Computed values

r²SCAN run on zirconium (Zr) [P63/mmc], migration of the Zn interstitial (remark: not checked against measurements; a lower path may be missing) finished: solution energy at the highest saddle (against bulk Zn) = 1.92 eV
PBEsol on r2SCAN geometries run on hafnium diboride (HfB2) [P6/mmm], migration of the Ti interstitial (remark: not checked against measurements; may not be converged with the cell's size) finished: solution energy at the highest saddle (against bulk Ti) = 13.00 eV